Computed values

polar o-ZrO2 with 6.25% of the cations replaced by Al and 1.56% of the O sites left vacant as compensation, (111) film at 0% biaxial strain, one quasi-random Zr30Al2O63 cell, single domain, axis 1 the long one and 3 along the polarization as counted from fluorite / PBEsol (remark: not checked against measurements) / piezoelectric tensor element e31: -1.29 C/m² / piezoelectric tensor element e32: -2.13 C/m² / piezoelectric tensor element e15: -0.24 C/m² / piezoelectric tensor element e24: 1.07 C/m²
polar orthorhombic (Pca21) ZrO2 with Ce on 25% of the cation sites, stress-free, one quasi-random Zr24Ce8O64 cell, single domain, axis 1 the long one and 3 along the polarization as counted from fluorite / PBEsol (remark: not checked against measurements; the polar phase is strongly distorted) / piezoelectric tensor element e31: 2.11 C/m² / piezoelectric tensor element e32: 0.23 C/m² / piezoelectric tensor element e15: 0.22 C/m² / piezoelectric tensor element e24: 1.01 C/m²
polar o-Hf0.5Zr0.5O2 with 3.12% of the cations replaced by Sr and 1.56% of the O sites left vacant as compensation, (111) film at +3% biaxial strain, one quasi-random Zr16Hf15SrO63 cell, single domain, axis 1 the long one and 3 along the polarization as counted from fluorite / LDA (remark: not checked against measurements) / piezoelectric tensor element e31: -1.55 C/m² / piezoelectric tensor element e32: -1.78 C/m² / piezoelectric tensor element e15: -0.22 C/m² / piezoelectric tensor element e24: 0.94 C/m²
polar o-Hf0.5Zr0.5O2 with 18.8% of the cations replaced by Er and 4.69% of the O sites left vacant as compensation, stress-free, one quasi-random Hf13Zr13Er6O61 cell, single domain, axis 1 the long one and 3 along the polarization as counted from fluorite / r²SCAN+rVV10 (remark: not checked against measurements; the polar phase is strongly distorted; a more distorted form of the stress-free polar phase is lower) / piezoelectric tensor element e31: 0.19 C/m² / piezoelectric tensor element e32: -0.78 C/m² / piezoelectric tensor element e15: 0.11 C/m² / piezoelectric tensor element e24: 0.73 C/m²
polar o-HfO2 with 12.5% of the cations replaced by Gd and 3.12% of the O sites left vacant as compensation, (001) film at -2% biaxial strain, one quasi-random Hf28Gd4O62 cell, single domain, axis 1 the long one and 3 along the polarization as counted from fluorite / r2SCAN (remark: not checked against measurements) / piezoelectric tensor element e31: -0.03 C/m² / piezoelectric tensor element e32: -1.16 C/m² / piezoelectric tensor element e15: 0.35 C/m² / piezoelectric tensor element e24: 0.78 C/m²
titanium-doped HfO2 in the polar Pca2_1 phase, Ti on 12.5% of cation sites, stress-free, one quasi-random Hf28Ti4O64 cell, single domain, axis 1 the long one and 3 along the polarization as counted from fluorite / LDA (remark: not checked against measurements) / piezoelectric tensor element e31: -1.89 C/m² / piezoelectric tensor element e32: -1.64 C/m² / piezoelectric tensor element e15: -0.33 C/m² / piezoelectric tensor element e24: 0.82 C/m²
polar o-phase ZrO2 with Si replacing 12.5% of the cations plane by plane, in adjacent cation planes normal to its a axis, stress-free, Zr28Si4O64 cell, single domain, axis 1 the long one and 3 along the polarization as counted from fluorite / PBEsol (remark: not checked against measurements) / piezoelectric tensor element e31: -0.49 C/m² / piezoelectric tensor element e32: -1.56 C/m² / piezoelectric tensor element e15: -0.03 C/m² / piezoelectric tensor element e24: 1.01 C/m²
polar orthorhombic (Pca21) Hf0.5Zr0.5O2 with Ge on 6.25% of the cation sites and Ti on 6.25% of the cation sites, stress-free, one quasi-random Hf14Zr14Ge2Ti2O64 cell, single domain, axis 1 the long one and 3 along the polarization as counted from fluorite / HSE06 (remark: not checked against measurements; the polar phase is strongly distorted) / piezoelectric tensor element e31: -3.95 C/m² / piezoelectric tensor element e32: -1.59 C/m² / piezoelectric tensor element e15: -0.57 C/m² / piezoelectric tensor element e24: 0.55 C/m²
magnesium- and titanium-codoped wurtzite Al0.67Sc0.33N, with 8.33% and 8.33% of cation sites occupied, respectively, stress-free, one quasi-random Al24Sc16Ti4Mg4N48 cell, single domain / HSE06 (remark: not checked against measurements) / piezoelectric tensor element e31: -0.70 C/m² / piezoelectric tensor element e15: -0.16 C/m² / e31,f: -3.63 C/m²
polar o-HfO2 with 18.8% of the cations replaced by Sc and 4.69% of the O sites left vacant as compensation, stress-free, one quasi-random Hf26Sc6O61 cell, single domain, axis 1 the long one and 3 along the polarization as counted from fluorite / r²SCAN+rVV10 (remark: not checked against measurements; the polar phase is strongly distorted; a more distorted form of the stress-free polar phase is lower) / piezoelectric tensor element e31: 1.16 C/m² / piezoelectric tensor element e32: -0.28 C/m² / piezoelectric tensor element e15: 0.14 C/m² / piezoelectric tensor element e24: 0.84 C/m²
polar o-Hf0.5Zr0.5O2 (Pca2_1) with a cation sublattice that is 12.5% W and 6.25% vacant, the vacancies compensating the W, stress-free, one quasi-random Zr14Hf12W4O64 cell, single domain, axis 1 the long one and 3 along the polarization as counted from fluorite / r²SCAN+rVV10 (remark: not checked against measurements; the polar phase is strongly distorted) / piezoelectric tensor element e31: -1.62 C/m² / piezoelectric tensor element e32: -0.92 C/m² / piezoelectric tensor element e15: -0.27 C/m² / piezoelectric tensor element e24: 0.19 C/m²
polar o-ZrO2 with 12.5% of the cations replaced by Yb and 3.12% of the O sites left vacant as compensation, stress-free, one quasi-random Zr28Yb4O62 cell, single domain, axis 1 the long one and 3 along the polarization as counted from fluorite / LDA (remark: not checked against measurements; the polar phase is strongly distorted; the atoms moved further after the cell was relaxed, which leaves some stress) / piezoelectric tensor element e31: 2.92 C/m² / piezoelectric tensor element e32: -1.28 C/m² / piezoelectric tensor element e15: 0.11 C/m² / piezoelectric tensor element e24: 1.21 C/m²
polar o-Hf0.5Zr0.5O2 with 12.5% of the cations replaced by Sc and 3.12% of the O sites left vacant as compensation, (111) film at -2% biaxial strain, one quasi-random Hf14Zr14Sc4O62 cell, single domain, axis 1 the long one and 3 along the polarization as counted from fluorite / PBEsol (remark: not checked against measurements; the polar phase is strongly distorted) / piezoelectric tensor element e31: 1.87 C/m² / piezoelectric tensor element e32: -2.00 C/m² / piezoelectric tensor element e15: 0.39 C/m² / piezoelectric tensor element e24: 1.25 C/m²
polar orthorhombic (Pca21) ZrO2 with Mg on 3.12% of the cation sites and compensating vacancies on 1.56% of the O sites, (001) film at -2% biaxial strain, one quasi-random Zr31MgO63 cell, single domain, axis 1 the long one and 3 along the polarization as counted from fluorite / PBEsol (remark: not checked against measurements) / piezoelectric tensor element e31: -0.47 C/m² / piezoelectric tensor element e32: -1.83 C/m² / piezoelectric tensor element e15: -0.02 C/m² / piezoelectric tensor element e24: 0.90 C/m²
polar orthorhombic (Pca21) ZrO2 with Al on 3.12% of the cation sites, Ga on 3.12% of the cation sites and compensating vacancies on 1.56% of the O sites, stress-free, one quasi-random Zr30AlGaO63 cell, single domain, axis 1 the long one and 3 along the polarization as counted from fluorite / LDA (remark: not checked against measurements) / piezoelectric tensor element e31: -1.01 C/m² / piezoelectric tensor element e32: -1.88 C/m² / piezoelectric tensor element e15: -0.27 C/m² / piezoelectric tensor element e24: 1.07 C/m²
polar orthorhombic (Pca21) Hf0.5Zr0.5O2 with Ti on 12.5% of the cation sites, stress-free, one quasi-random Hf14Zr14Ti4O64 cell, single domain, axis 1 the long one and 3 along the polarization as counted from fluorite / LDA (remark: not checked against measurements) / piezoelectric tensor element e31: -2.08 C/m² / piezoelectric tensor element e32: -1.91 C/m² / piezoelectric tensor element e15: -0.38 C/m² / piezoelectric tensor element e24: 0.85 C/m²
ZrO2 in the polar orthorhombic Pca2_1 structure with Gd replacing 6.25% and Si replacing 3.12% of the cations, charge-balanced by vacancies on 1.56% of the O sites, stress-free, one quasi-random Zr29Gd2SiO63 cell, single domain, axis 1 the long one and 3 along the polarization as counted from fluorite / LDA (remark: not checked against measurements) / piezoelectric tensor element e31: -0.01 C/m² / piezoelectric tensor element e32: -1.24 C/m² / piezoelectric tensor element e15: 0.21 C/m² / piezoelectric tensor element e24: 0.90 C/m²
polar o-HfO2 with 3.12% of the cations replaced by Ba and 1.56% of the O sites left vacant as compensation, (001) film at -3% biaxial strain, one quasi-random Hf31BaO63 cell, single domain, axis 1 the long one and 3 along the polarization as counted from fluorite / PBEsol (remark: not checked against measurements) / piezoelectric tensor element e31: -0.68 C/m² / piezoelectric tensor element e32: -1.69 C/m² / piezoelectric tensor element e15: 0.02 C/m² / piezoelectric tensor element e24: 0.78 C/m²
calcium- and silicon-codoped wurtzite AlN, with 16.7% and 16.7% of cation sites occupied, respectively, (0001) film at -3% biaxial strain, one quasi-random Al32Ca8Si8N48 cell, single domain / PBEsol (remark: not checked against measurements) / piezoelectric tensor element e31: -0.79 C/m² / piezoelectric tensor element e15: -0.62 C/m² / e31,f: -0.99 C/m²
polar o-Hf0.5Zr0.5O2 with 6.25% of the cations replaced by Y and 1.56% of the O sites left vacant as compensation, (001) film at -3% biaxial strain, one quasi-random Hf15Zr15Y2O63 cell, single domain, axis 1 the long one and 3 along the polarization as counted from fluorite / LDA (remark: not checked against measurements) / piezoelectric tensor element e31: -0.05 C/m² / piezoelectric tensor element e32: -1.88 C/m² / piezoelectric tensor element e15: 0.16 C/m² / piezoelectric tensor element e24: 0.95 C/m²
polar o-Hf0.5Zr0.5O2 with 12.5% of the cations replaced by Lu and 3.12% of the O sites left vacant as compensation, stress-free, one quasi-random Hf14Zr14Lu4O62 cell, single domain, axis 1 the long one and 3 along the polarization as counted from fluorite / r2SCAN (remark: not checked against measurements) / piezoelectric tensor element e31: -0.14 C/m² / piezoelectric tensor element e32: -1.05 C/m² / piezoelectric tensor element e15: 0.16 C/m² / piezoelectric tensor element e24: 0.72 C/m²
wurtzite AlN with Sc on 50% of the cation sites, with the dopants confined to every second basal plane, stress-free, Al24Sc24N48 cell, single domain / LDA / piezoelectric tensor element e31: -0.65 C/m² / piezoelectric tensor element e15: -0.30 C/m² / e31,f: -2.70 C/m²
ZrO2 in the polar orthorhombic Pca2_1 structure with Y replacing 12.5% and Ge replacing 6.25% of the cations, charge-balanced by vacancies on 3.12% of the O sites, stress-free, one quasi-random Zr26Y4Ge2O62 cell, single domain, axis 1 the long one and 3 along the polarization as counted from fluorite / LDA (remark: not checked against measurements; the polar phase is strongly distorted) / piezoelectric tensor element e31: 1.79 C/m² / piezoelectric tensor element e32: -0.68 C/m² / piezoelectric tensor element e15: 0.18 C/m² / piezoelectric tensor element e24: 0.84 C/m²
polar o-ZrO2 with 6.25% of the cations replaced by Sc and 1.56% of the O sites left vacant as compensation, (001) film at -3% biaxial strain, one quasi-random Zr30Sc2O63 cell, single domain, axis 1 the long one and 3 along the polarization as counted from fluorite / PBEsol (remark: not checked against measurements) / piezoelectric tensor element e31: -0.16 C/m² / piezoelectric tensor element e32: -1.98 C/m² / piezoelectric tensor element e15: 0.07 C/m² / piezoelectric tensor element e24: 0.98 C/m²